Computed values

Calculations on Hf$_{3}$SeTe$_{2}$ [R32] with r²SCAN (remark: without LO-TO splitting) yield a top optical phonon of 198 cm-1. With GGA-PBEsol, we obtain for BeCdHg$_{3}$Te$_{5}$ [P1] a highest zone-centre vibration of the computed cell of 423.4 cm⁻¹ and an energy of mixing from BeCd4Te5 and BeHg4Te5 in the I-4 structure of 1.421 meV/atom.